{"formula": "substitutional Cu at the Ti site 5.1 Å below the Si/Ti-terminated TiSi(210) surface", "case": "axes b < c < a", "xc": "rev-vdW-DF2", "height of Cu above the clean surface's top atoms [Å]": -5.20, "displacement of Cu from the lattice site [Å]": 0.13, "distance from Cu to the nearest Si [Å]": 2.44, "Bader charge of Cu [e]": -0.01, "largest displacement of a host atom [Å]": 0.06}
{"formula": "Cu substituted for one Ti atom 4.2 Å below the TiN(100) surface", "xc": "rev-vdW-DF2", "height of Cu above the clean surface's top atoms [Å]": -4.39, "displacement of Cu from the lattice site [Å]": 0.15, "distance from Cu to the nearest N [Å]": 2.07, "distance from Cu to the nearest Ti [Å]": 2.89, "Bader charge of Cu [e]": 0.72, "largest displacement of a host atom [Å]": 0.12}